According to MS2, the (110) surface of BC2N in P2221 (5.1 Å film) (remark: doubtful: it includes the strain energy of another functional's geometry) has a surface energy of 2.29 J/m2.

At the PET-OMAD-S (machine-learned potential) level, In incorporated on the Al sublattice (next to 1 Ag and 4 Al) in AgAl6AuLa2 in #35 (1 in every 18 substituted) shows a substitutional energy of 0.12 eV.

According to DFT-PBEsol, Au substituting for Mg in LaMg2Al3 in P6/mmm (1 in 12) has a density of electronic states g(E) within roughly 0.4 eV on either side of the Fermi level of 0.478 states/eV per atom.

According to MACE-MPA-0 (machine-learned potential), vanadium incorporated on the Mo sublattice in MoNbS2Se2 in #187 (1 in every 4 substituted) (remark: doubtful: it includes the strain energy of another functional's geometry) has a substitutional energy of 0.15 eV.

According to DFT-PBE, N incorporated on the C sublattice in silicon carbide in #119 (biaxial ε_∥ = +1% on (001), doping level 1/16) has an a-axis lattice constant of 3.133 Å, a unit cell dimension c of 4.319 Å, a mean dopant-site bond length (CN = 4) of 1.931 Å and an atomic volume change ΔΩ/Ω_0 of -0.609 %.

At the HSE06@PBE level, a free-standing 2D crystal of GeSe6Sn2 in #162 (2-layer) shows a calculated E_g of 0.98 eV.

At the DFT-PBE level, Au3Mn3Sn2 in #38 shows a net magnetic moment μ of 1.43 Bohr magnetons per atom.

At the MACE-MPA-0 (machine-learned potential) level, Zr substituting for Ti in Ti2HfCN2 in P-3m1 (1 in 8) shows a substitutional energy of 0.34 eV.